Crystal & Symmetry & Case & Functional & Remark & Isotropic ⁹¹Zr hyperfine coupling a [MHz] \\
\hline
ZrHfO$_{4}$ & #7 & aluminum-on-hafnium substitution next to a gallium-on-hafnium substitution, polar orthorhombic phase, Hf and Zr in alternate (001) planes, charge -1, spin 1/2, about C1 symmetry, nucleus: Zr with 7 O at 2.02 to 2.31 Å, 2.22 Å from the atom with the most spin & DD-PBE0 on HSE06 geometries & this charge is never the stable one; the isotropic part is numerically unsure by about 3 MHz; the isotropic part lacks core polarization & 6.27 \\
m-ZrO$_{2}$ & - & selenium-on-oxygen substitution, charge -1, spin 1/2, on the O site with 3 Zr at a mean 2.09 Å, about C1 symmetry, nucleus: Zr with 6 O at 2.14 to 2.27 Å and 1 Se at 2.49 Å, with the most spin & r2SCAN on HSE06 geometries & hardly checked against measurements for such a metal; much of the isotropic part may be the PAW potential's error; the isotropic part is numerically unsure by about 3 MHz; the orbital term is left out, and may be large; the isotropic part lacks core polarization; in a test radical the isotropic part was over 25% off the all-electron value & 46.7 \\